* monoclinic HfO2 (No. 14), F_O–Nb_Hf pair, charge +1, spin 1/2, on the O site with 3 Hf at a mean 2.08 Å, about C1 symmetry, nucleus: F with 2 Hf at 2.13 to 2.25 Å and 1 Nb at 2.22 Å, part of the defect, 2.22 Å from the atom with the most spin: HSE06 hybrid DFT net spin within the atom's Voronoi cell 0.034 electrons, net p-electron spin within the atom's projector augmented-wave sphere 0.006 electrons
* 4H-SiC (No. 186), B_Si–Mg_Si pair, 4H polytype, charge -1, spin 1, on the quasi-cubic site of Si and the quasi-cubic site of Si, about C1 symmetry, nucleus: Si with 4 C at 1.88 to 1.90 Å, 1.88 Å from the atom with the most spin: r²SCAN on HSE06 geometries (remark: the ground state is unsure) net spin within the atom's Voronoi cell 0.004 electrons